First-principles data

* monoclinic HfO2 in P21/c, S on O's site next to interstitial F, charge 0, spin 1/2, on the O site with 3 Hf at a mean 2.08 Å, about C1 symmetry, nucleus: Hf with 6 O at 2.12 to 2.31 Å, 1 F at 2.24 Å and 1 S at 2.45 Å, 2.45 Å from the atom with the most spin: DD-PBE0 on HSE06 geometries (remark: this charge is never the stable one; the isotropic part lacks core polarization) Hf-177 isotropic HFCC 16.5 MHz, dipolar ¹⁷⁷Hf hyperfine coupling constant T (A∥ = a_iso + 2T) 2.36 MHz